Computed values

[HSE06-D3(BJ)//r2SCAN+rVV10] H-covered AlN(0001) surface, reaction GeH4(g) + H* → GeH3* + H2(g) (exchange with a surface group; the molecule's H atom bonds to the surface group's H atom, and the rest of the molecule stays on the surface) at a surface Al atom, θ_H = 0.75 ML, cell area 1.00 nm² (remark: not checked against measurements): adsorption energy before reaction (negative if bound) = -1.07 eV, reaction energy (from the separated reactants to the separated products) = -0.92 eV, reaction energy (from the separated reactants to the adsorbed products, before desorption) = -1.36 eV, desorption energy of the gaseous product = 0.44 eV
[RPBE//r2SCAN+rVV10] clean Ge(111)-2x2, adatom model, reaction SiH4(g) → SiH3* + H* (dissociative adsorption; SiH3 goes to the Ge rest atom and H to the Ge adatom) at an adatom and the nearest rest atom (bare Ge and bare Ge), surface cell area 1.66 nm² (remark: not checked against measurements): adsorption energy before reaction (negative if bound) = 0.14 eV, reaction energy (from the separated reactants to the product) = -0.23 eV
[RPBE//r2SCAN+rVV10] TiO2 (rutile, P4₂/mnm, clean (110) surface), ligand transfer O* + SOCl2 → O-SOCl* + Cl*, which hands Cl to a top Ti atom (originally bonded to 5 O), surface unit cell of 1.15 nm² (remark: not checked against measurements; sensitive to the slab's thickness): adsorption energy before reaction (negative if bound) = 0.29 eV, reaction energy (from the separated reactants to the product) = -0.41 eV
[RPBE//r2SCAN+rVV10] otherwise H-covered Si(110), reaction Si2H6(g) → Si2H5* + H* (dissociative adsorption) at two top atoms that surface each other across a trough (bare Si and bare Si), 1.25 nm² cell (remark: not checked against measurements): adsorption energy before reaction (negative if bound) = 0.17 eV, reaction energy (from the separated reactants to the product) = -1.77 eV
[r2SCAN+rVV10] clean Si0.5Ge0.5(001)-2×1, strained to the lattice of Si (−2.0%), reaction AsH3(g) → AsH2* + H* (dissociative adsorption) at the two atoms of one dimer (bare Si and bare Si), 2.36 nm² cell (remark: not checked against measurements; one random arrangement of the alloy): adsorption energy before reaction (negative if bound) = -1.08 eV, reaction energy (from the separated reactants to the product) = -2.44 eV
[ωB97M-V//r2SCAN+rVV10] α-cristobalite SiO2(101) with 4.9 single silanols per nm², reaction Hf-O-H* + InMe3 → Hf-O-InMe2* + CH4 (next cycle's ligand exchange; following O-H* + HfCl4 → O-HfCl3* + HCl and then O-HfCl3* + H2O → O-HfCl2(OH)* + HCl and then O-HfCl2(OH)* + H2O → O-HfCl(OH)2* + HCl and then O-HfCl(OH)2* + H2O → O-Hf(OH)3* + HCl; the grafted Hf is bonded to one O and one OH of the surface), 1.63 nm² cell (remark: not checked against measurements): adsorption energy before reaction (negative if bound) = -0.94 eV, reaction energy (from the separated reactants to the separated products) = -1.42 eV, reaction energy (from the separated reactants to the separated products, at the best site found) = -1.56 eV, reaction energy (from the separated reactants to the adsorbed products, before desorption) = -1.56 eV, desorption energy of the gaseous product = 0.14 eV
[RPBE//r2SCAN+rVV10] uncovered (0001) face of alpha-phase Al2O3, reaction MoCl5 → MoCl4* + Cl* (dissociative adsorption), surface cell area 1.37 nm² (remark: not checked against measurements): adsorption energy before reaction (negative if bound) = -1.97 eV, reaction energy (from the separated reactants to the product, at the best site found) = -1.71 eV
[r2SCAN+rVV10] clean Si(001)-(2×1) with one top-layer As neighbour that is not bonded to the reaction site, at the nearest like site, reaction AsH3(g) → AsH2* + H* (dissociative adsorption) at the two atoms of one dimer (bare Si and bare Si), surface cell area 2.36 nm² (remark: not checked against measurements; the adsorbed state is at another site): adsorption energy before reaction (negative if bound) = -1.03 eV
[r2SCAN+rVV10] otherwise H-saturated 4H-SiC(11-20), reaction PH3(g) → PH2* + H* (dissociative adsorption; PH2 goes to the Si atom and H to the C atom) at two bonded surface atoms (bare Si and bare C), surface cell area 1.07 nm² (remark: not checked against measurements): adsorption energy before reaction (negative if bound) = -0.92 eV, reaction energy (from the separated reactants to the product) = -3.05 eV
[rev-vdW-DF2//r2SCAN+rVV10] chlorinated monoclinic HfO2(-111), with 2.3 terminal Cl and 6.9 bridging Cl per nm², etch step *HfCl3 + HCl(g) → *HfCl3-Cl + H (on 1 O) (HCl splitting its H-Cl bond), 1.31 nm² cell (remark: not checked against measurements; includes the strain of a crowded layer): adsorption energy before reaction (negative if bound) = -0.26 eV, reaction energy (from the separated reactants to the product) = 0.95 eV
[rev-vdW-DF2//r2SCAN+rVV10] H-covered diamond(111), reaction CH3(g) + H* → CH4(g) (abstraction by a radical) at a surface C atom, surface cell area 0.88 nm² (remark: not checked against measurements): adsorption energy before reaction (negative if bound) = -0.13 eV, reaction energy (from the separated reactants to the separated products) = -0.34 eV, reaction energy (from the separated reactants to the adsorbed products, before desorption) = -0.48 eV, desorption energy of the gaseous product = 0.14 eV
[rev-vdW-DF2//r2SCAN+rVV10] (0001) surface of β-Si3N4 with 6.0 NH2 nm⁻² and 6.0 NH nm⁻², etch step (*N)2(*NH)Si(NH2) + HF(g) → (*N)2SiF(NH2)···*NH2 (HF adding across the Si-N back bond (to *NH)), surface unit cell of 1.50 nm² (remark: not checked against measurements): adsorption energy before reaction (negative if bound) = -0.73 eV, reaction energy (from the separated reactants to the product) = 0.30 eV